* Bi2InS4I in C2/m, #12: OFR2 theoretical widest band gap in the vicinity of the Fermi level 1.422 eV, theoretical HOMO-LUMO energy gap ΔE_HL 1.422 eV
* MgBi4O8 in P-1, #2: vdW-DF-cx theoretical widest band gap in the vicinity of the Fermi level 0.833 eV, theoretical HOMO-LUMO energy gap ΔE_HL 0.833 eV
* B2PAs in Cm, #8, +1.2% biaxial strain in the (10-10) plane ({211} of the parent cubic lattice): GW (G0W0@PBEsol) theoretical widest band gap in the vicinity of the Fermi level 1.433 eV, theoretical HOMO-LUMO energy gap ΔE_HL 1.433 eV
* chalcopyrite ZnGeP2 in I-42d, In substituting for Zn, 1 in 10: DFT-PBEsol theoretical widest band gap in the vicinity of the Fermi level 1.091 eV, theoretical HOMO-LUMO energy gap ΔE_HL 0.000 eV; vs experiment: undoped ZnGeP2 (I-42d): band gap 2.1 eV (single crystal, 300 K)
* InGa4AlP6 in Pmm2, #25, neutral Al-on-Ga antisite defect (AlGa) (site 4 of 4), 24-atom simulation cell: DD-r2SCANH theoretical widest band gap in the vicinity of the Fermi level 2.297 eV, theoretical HOMO-LUMO energy gap ΔE_HL 2.297 eV
* SnGeTe2 in Pm, #6, neutral Ge-on-Sn antisite defect (GeSn) (site 2 of 2), 32-atom simulation cell: DFT-HSE06 theoretical widest band gap in the vicinity of the Fermi level 0.452 eV, theoretical HOMO-LUMO energy gap ΔE_HL 0.452 eV
* Ga8N7P in Cm, neutral Ga vacancy (site 4 of 6), 32-atom cell: r2SCAN+D3(BJ)-ATM theoretical widest band gap in the vicinity of the Fermi level 0.524 eV, theoretical HOMO-LUMO energy gap ΔE_HL 0.000 eV
* Zn3STe2 in P6_3mc, #186, Se atom occupying a S lattice site (SeS), 1 out of 8: GW (G0W0@r2SCAN) theoretical widest band gap in the vicinity of the Fermi level 1.547 eV, theoretical HOMO-LUMO energy gap ΔE_HL 1.547 eV